First-principles data

compound  case  method  shortest bond from adsorbate W to surface Ge [Å]  largest change in W-F bond length on adsorption [Å]
WF6/Ge(111)-(2×2) adatom/rest-atom reconstruction (bare)  molecular adsorption, coverage 0.60 nm⁻²  r2SCAN+rVV10  2.75  0.058